formula  case  functional  remark  result
near-interfacial V_O defect with one H atom added, a-Al2O3 on a-SiO2  2.1 Å deep in a-Al2O3, measured from interface 1  TASK  one site in one model; the passivant doesn't stay bonded at the defect; an unsure charge correction; its depth differs with its charge; the same calculation in HSE06 missed its lab check  transition level above valence band of amorphous Al2O3 (+3/+1) 1.36 eV
As vacancy near the interface of Al2O3 on As-terminated GaAs(001)  3.6 Å into the GaAs from interface 1, the upper As-terminated (001) face of GaAs against Al2O3, at a site bonded to 4 Ga  HSE  one site in one model; one charge is only metastable; includes a wider rearrangement of the stack; the defect moves or rebonds away from this site; this method missed its lab check  transition level above valence band of amorphous Al2O3 (+2/+1) 3.45 eV; transition level below conduction band of amorphous Al2O3 (+2/+1) 1.99 eV